DFT results

- InAl3N2As2 (P3m1, trigonal): DFT-PBE (remark: doubtful: the cell and its end members may not have kept one structure) excess enthalpy over a mechanical mixture of P3m1 Al2NAs and P3m1 In2NAs -12.48 meV/atom
- In3AlN2As2 (P3m1, trigonal): MACE-MPA-0 (machine-learned potential) (remark: doubtful: the cell and its end members may not have kept one structure) excess enthalpy over a mechanical mixture of P3m1 Al2NAs and P3m1 In2NAs 87.45 meV/atom